DFT results

At the PET-OMAD-S (machine-learned potential) level, Sn₂HgSeTe₂ (space group P3̄m1, trigonal) shows a G_H of 10.42 GPa, a Hill-averaged Young's modulus of 29.22 GPa, an elastic tensor component C11 of 69.74 GPa, an elastic tensor component C12 of 42.78 GPa, an elastic tensor component C13 of 40.74 GPa and an elastic tensor component C33 of 60.84 GPa.

According to DFT-PBEsol, MoNbCN (space group P4/mmm, tetragonal) has a mean density of states in a window of roughly ±0.2 eV centred on E_F of 0.632 states/eV per atom and a mean Fermi speed of 5.266 10⁵ m/s.

According to DFT-PBE, LaRu2Ge2 (space group I4/mmm) has a mean density of states in a window of roughly ±0.2 eV centred on E_F of 0.465 states/eV per atom.

According to DFT-PBEsol, Zn₂WGeO₆ (space group R3, rhombohedral) has an enthalpy of formation of -1.64 eV/atom.

At the PET-OMat-S (machine-learned potential) level, ZrTiO₄ (space group I4̄m2, tetragonal) (biaxial ε_∥ = +1.5%, (001) plane) shows an atomic volume of 13.3 A^3/atom.

According to DFT-PBEsol, BaSrZrTiO₆ (space group Pmm2, orthorhombic) has an atomic volume of 13.4 A^3/atom.

According to PET-OMAD-S (machine-learned potential), Ga₆Se₇ (space group P2₁/m, monoclinic) (remark: doubtful: it relaxed to a cell whose proportions differ from the given one's by over 8%) has a minimum optical phonon frequency ω_min at the Γ point (imaginary modes negative) of 20.29 cm⁻¹.

According to MACE-MPA-0 (machine-learned potential), ScGe2NbO8 (space group I-4) (+2% uniaxial strain along [001], other dimensions held) has an E(ε) − E(0) of 2.897 meV/atom and a tension-positive uniaxial stress of 4.310 GPa.

At the PBE+U level, CsGdGeSe₄ (space group P2₁2₁2₁, orthorhombic) shows an enthalpy of formation of -1.43 eV/atom.

At the PET-OMat-S+D3(BJ) (machine-learned potential) level, BaPbZr2O6 (space group Pmm2) (-1.5% biaxial strain in the (010) plane) shows an atomic volume of 14.5 A^3/atom.

At the DFT-PBE level, InCrO₃ (space group Pna2₁, orthorhombic) (biaxial ε_∥ = +2.4%, (100) plane) shows a largest In–ligand distance in the first coordination shell of 2.460 angstrom and a lattice strain Δd/d_0 of the (100) planes of -1.817 %.

According to DFT (LDA), Cd3ZnTe2Se2 (space group Amm2) (-1.2% uniaxial strain along [001]) has a theoretical bandgap energy of 0.22 eV.

At the PET-MAD-S 1.6 (machine-learned potential) level, CsAg₃O₂ (space group P3̄m1, trigonal) (remark: without LO-TO splitting) shows a top zone-centre optical mode of 518 cm⁻¹.

According to DFT-PBE, RuCoNiSi₆ (space group P3m1, trigonal) has a mean density of states in a window of roughly ±0.2 eV centred on E_F of 0.372 states/eV per atom.

According to DFT (LDA), Fe₃CoB₂ (space group Fmm2, orthorhombic) has a net magnetic moment μ of 1.15 Bohr magnetons per atom.

At the GFN1-xTB (tight binding) level, GeSi7 (space group Pmm2) (+1.5% shear strain between [100] and [010]) (remark: without LO-TO splitting) shows a top zone-centre optical mode of 442 cm⁻¹.